Simulation summary

1. Ta3W3C2N4 in P3m1, V substituting for W (site 2 of 3), 16.7% V: rev-vdW-DF2 average DOS within approximately ±0.4 eV of the Fermi level 0.205 states/eV per atom
2. hexagonal zirconium(II) oxide in P6̄2m, Sc atom occupying a Zr lattice site (Sc_Zr) (6-fold site), x_Sc = 11.1%: HSE06 average DOS within approximately ±0.4 eV of the Fermi level 0.144 states/eV per atom
3. Ag₃Cu₃Al in R3m, Pd atom occupying an Ag lattice site (Pd_Ag) (site 3 of 3), 1 out of 12: LDA average DOS within approximately ±0.4 eV of the Fermi level 0.284 states/eV per atom
4. Zr₂MoSi₂ in P4/mbm, In atom occupying a Si lattice site (In_Si), 1 out of 12: HSE06 average DOS within approximately ±0.4 eV of the Fermi level 0.287 states/eV per atom
5. Pd₃Cu₄ in R3̄, Ag atom occupying a Cu lattice site (Ag_Cu) (next to 8 Cu), 1 out of 16: r²SCAN (remark: doubtful) average DOS within approximately ±0.4 eV of the Fermi level 0.454 states/eV per atom
6. Mo₅Ag₂ in I4/mmm, Zn atom occupying an Ag lattice site (Zn_Ag), x_Zn = 25%: PBEsol average DOS within approximately ±0.4 eV of the Fermi level 0.787 states/eV per atom
7. V₂MoFe in Pmma: vdW-DF (remark: doubtful) average DOS within approximately ±0.4 eV of the Fermi level 0.899 states/eV per atom, near-EF spin polarization 17.67 %, largest atomic spin magnetic moment 1.187 μB
8. ordered Hf₀.₅Ti₂.₅NbN₄ in I4/mmm, neutral Nb-site vacancy (V_Nb), 32 atoms per supercell: r²SCAN+SOC average DOS within approximately ±0.4 eV of the Fermi level 0.402 states/eV per atom
9. CuAuO₂ in I4₁22: r²SCAN+SOC average DOS within approximately ±0.4 eV of the Fermi level 0.467 states/eV per atom
10. NbIr in Pmma: HSE06 average DOS within approximately ±0.4 eV of the Fermi level 0.680 states/eV per atom
11. La₆AuGa in C2/m, Zn atom occupying a Ga lattice site (Zn_Ga), 1 out of 4: HISS (remark: doubtful: the cells may differ in a second way, such as a distortion that only some of them made, so their differences needn't come from the stated change) average DOS within approximately ±0.4 eV of the Fermi level 1.020 states/eV per atom
12. NiRh₂S₄ in I4₁/amd: BEEF-vdW average DOS within approximately ±0.4 eV of the Fermi level 0.636 states/eV per atom
13. Hf₂Ge in I4/mcm, Bi atom occupying a Hf lattice site (Bi_Hf), 1 out of 16: r²SCAN average DOS within approximately ±0.4 eV of the Fermi level 0.397 states/eV per atom
14. V₁₅Rh in Pm3̄m: r²SCAN average DOS within approximately ±0.4 eV of the Fermi level 1.383 states/eV per atom
15. Mg₃Y₃Rh₂Zn in P31m, neutral Mg-site vacancy (V_Mg), 27 atoms per supercell: HSE06 average DOS within approximately ±0.4 eV of the Fermi level 0.573 states/eV per atom
16. Zr₂Ti₄NbN₇ in R3̄m, O atom occupying a N lattice site (O_N) (site 2 of 4), x_O = 14.3%: MN15-L average DOS within approximately ±0.4 eV of the Fermi level 0.392 states/eV per atom
17. NiAs-type IrSn in P6₃/mmc, Co atom occupying a Sn lattice site (Co_Sn), x_Co = 8.33%: r²SCAN average DOS within approximately ±0.4 eV of the Fermi level 0.465 states/eV per atom, near-EF spin polarization -11.98 %, total spin moment ms of the cell 2.991 μB, largest atomic spin magnetic moment 2.378 μB
18. Sr₄Ca₃Au₂ in C2/m, neutral Sr-site vacancy (V_Sr) (15-fold site), 27 atoms per supercell: r²SCAN average DOS within approximately ±0.4 eV of the Fermi level 0.878 states/eV per atom
19. Ta2Si in I4/mcm, Be substituting for Si, 6.25% Be: PBEsol average DOS within approximately ±0.4 eV of the Fermi level 0.579 states/eV per atom
20. YCr₄Cu₃O₁₂ in Im3̄, W atom occupying a Cr lattice site (W_Cr), 1 out of 8: optPBE-vdW average DOS within approximately ±0.4 eV of the Fermi level 0.316 states/eV per atom, near-EF spin polarization 78.19 %, total spin moment ms of the cell 12 μB, largest atomic spin magnetic moment 2.309 μB
21. V₇Pt in I4/mmm, W atom occupying a vanadium lattice site (W_V) (next to 4 Pt and 10 V), 1 out of 28: BEEF-vdW average DOS within approximately ±0.4 eV of the Fermi level 0.928 states/eV per atom
22. Pt₈Al₂₁ in I4₁/a, Co atom occupying a Pt lattice site (Co_Pt) (10-fold site), 1 out of 16: r²SCAN-L average DOS within approximately ±0.4 eV of the Fermi level 0.215 states/eV per atom
23. La3RhPt2Sn3 in P31m, neutral Sn vacancy, 27-atom cell: optB88-vdW average DOS within approximately ±0.4 eV of the Fermi level 0.532 states/eV per atom
24. Co₁₀CuNi in Cm: OFR2 average DOS within approximately ±0.4 eV of the Fermi level 0.911 states/eV per atom, near-EF spin polarization -64.55 %, largest atomic spin magnetic moment 1.710 μB